{"formula": "monoclinic Cu₂Ga₂SSe₃", "sg": "C2", "xc": "PBEsol", "remark": "doubtful: it includes the strain energy of another functional's geometry", "E_form [eV per atom]": -0.46}
{"formula": "orthorhombic intermetallic Mn₂FePtZn₄", "sg": "Pmmm", "xc": "PET-OMat-S (machine-learned potential)", "volume [A^3/atom]": 13.8}